Within GGA-PBEsol, Pd at the Co position (Pd_Co) in hexagonal SrCo3Ge2 (space group No. 191) (site fraction 1/18) is found to have a DOS near EF (about ±0.4 eV) of 0.891 states/eV per atom.
Within GGA-PBEsol, the (0 0 1) surface plane of orthorhombic TiNb2 (space group No. 63) (d_slab = 11.9 Å) is found to have a vacuum work function of 4.6 eV.
A neutral Zn vacancy in Ba4ZnAl (space group P4/mmm) (24-atom cell) was studied in r2SCAN meta-GGA, where its mean radial shift ⟨Δr⟩ of the defect's first neighbours (negative if inward) equals 0.047 Å and its largest displacement of a host atom equals 0.050 Å.
The (010) surface of Au2Al (space group Cmc21) (8.9 Å film) was studied in HSE06 hybrid DFT (remark: doubtful: it includes the strain energy of another functional's geometry), where its E_surf equals 1.2 J/m^2.